{"compound": "CCo₂V₄", "space_group": "Fd3̄m, #227", "method": "r2SCAN+SOC", "spin magnetisation [T]": 0.56}
{"compound": "Fe₄InY", "space_group": "F4̄3m, #216", "method": "r2SCAN+SOC", "spin magnetisation [T]": 1.21}